Simulation summary

## (C₄H₈O₂S₂)(C₄H₆O₄) (space group P1̄, #2)
r2SCAN with spin–orbit coupling results
hole-band spin splitting: 0.00 meV
linear spin-splitting coefficient for holes: 0.00 eV Å
spin-splitting energy ΔE (CB): 0.00 meV
linear spin-splitting coefficient of the conduction band: 0.00 eV Å

## PdCdCl₄ (space group P2₁/c, #14)
r2SCAN with spin–orbit coupling results
hole-band spin splitting: 0.00 meV
linear spin-splitting coefficient for holes: 0.00 eV Å
spin-splitting energy ΔE (CB): 0.00 meV
linear spin-splitting coefficient of the conduction band: 0.00 eV Å